formula	symmetry	system	theory	remark	electron work function [eV]	measured
HfS4Se4Sn2Zr	-	sheet	PBE	doubtful	5.96	-
HfZrTiN3	Imm2	(010) surface, 6.7 Å film	r2SCAN+SOC	-	2.30	-
As2Br2TiZr	P2/m	sheet, 1L	optB86b-vdW	-	5.04	-
TaNbP2	Pc	(010) surface, 14.1 Å film	rev-vdW-DF2	-	4.24	-
Pd	-	(10-10) film, thickness ~9 Å, Cu replacing the outermost Pd atoms	r²SCAN	-	4.77	-
orthorhombic As	-	sheet, number of layers: 3	PBE+D3(BJ)	-	4.24	As (R-3m): work function = 4.79 eV (photoelectric)
GeNiPtSi(1 0 0) slab	P21	9.7 Å thick	r²SCAN	-	4.79	-
NiSi2(1 0 0) slab	I4/mcm	8.2 Å thick	r²SCAN	-	4.98	NiSi2 (Fm-3m): work function = 5.03 eV
Hf5N6Nb(1 0 0) slab	C2/m	4.7 Å thick	PBE	-	3.24	-
δ-NW(11-20) slab	P-6m2	7.1 Å thick	PBEsol	-	4.61	NW (phase not stated): work function = 5 eV
C2PbSi(11-20) slab	R3m	8.5 Å thick	PBEsol	-	4.58	-
PtSiZr(1 1 0) slab	F-43m	6.5 Å thick	rSCAN	-	4.02	-
CoFe2(0 0 1) slab	Fmmm	18.1 Å thick	PBE	-	4.75	-
In4AlP5	I-4	(100) surface, 4.6 Å film	PBE+D3(BJ)	-	4.33	-
GeSiW	-	(100) film, thickness ~8 Å, Ta replacing the outermost Ge atoms	LDA	-	4.63	-
CoRh(10-11) slab	R-3m	6.7 Å thick	PBEsol	-	4.90	-
NbS4W	Pmma	sheet, 1L	optB88-vdW	-	6.16	-
pyrite-type CuS2(0 0 1) slab	-	5.7 Å thick	r2SCAN+rVV10	-	5.47	-
PdAu	-	(11-20) film, about 8 Å thick	LDA	-	5.50	-
CoWP	Pnma	(001) surface, 10.0 Å film	r²SCAN	-	4.32	-
Al2Co	-	(001) film, thickness ~8 Å, Ru replacing the outermost Al atoms	r²SCAN	doubtful	4.10	-
MoReS4	-	sheet	LDA	-	4.72	-
C3Nb2Ta(0 1 0) slab	Immm	4.4 Å thick	rev-vdW-DF2	-	3.76	-
IrSn2(1 1 0) slab	Fm-3m	11.2 Å thick	PBEsol	-	4.61	-
CuAl2-type FeZr2(1 0 1) slab	-	10.4 Å thick	WC	-	3.27	-
Os(10-10) slab	P63/mmc	11.8 Å thick	r²SCAN	-	5.16	work function = 5.34 eV (single crystal, (10-10) face)
β′-AgCd(1 1 0) slab	-	11.7 Å thick	WC	-	4.53	-
CTa	-	(001) film, thickness ~9 Å, Ti replacing the outermost Ta atoms	PBE	-	3.88	-
AlC2V(10-10) slab	P63mc	11.4 Å thick	PBEsol	doubtful	5.18	-
AlN3Sc2(0 0 1) slab	Immm	4.6 Å thick	PBE	-	3.16	-
NiPt(11-20) slab	P-6m2	8.0 Å thick	vdW-DF-cx	-	5.00	-
AsCs2PZr(0 1 0) slab	Immm	8.0 Å thick	PBE	-	2.89	-